{"formula": "MgHf2Zr2", "sg": "Cmcm", "xc": "r2SCAN", "formation energy from the elements [eV atom⁻¹]": 0.03}